{"formula": "Ag2TiTe3", "sg": "Cmc21", "xc": "HSE06", "formation energy from the elements [eV/atom]": -0.39}
{"formula": "TiMnIrSn", "sg": "F-43m", "case": "(110) surface, 6.5 Å film", "xc": "HSE06", "remark": "doubtful", "max. atomic spin moment m_s [μB]": 4.363}
{"formula": "RuB", "sg": "Immm", "case": "(010) slab, thickness t = 7.4 Å", "xc": "HSE06", "electron work function [eV]": 5.50}
{"formula": "A-type Pm2O3", "case": "neutral native O interstitial (O(i)), 30-atom supercell, Pm-rich conditions", "xc": "SevenNet-l3i5 (machine-learned potential)", "formation energy E_f [eV]": 7.07}